Calculated properties

Crystal, Case, Method, Remark, "E_seg,min (from a bulk Cu substitutional site, negative if bound) [eV]"
Zn at the fcc Cu Σ17(410)[001] symmetric tilt grain boundary, area per solute atom of 0.79 nm², PBEsol, the same calculation in r2SCAN missed its lab check, -0.21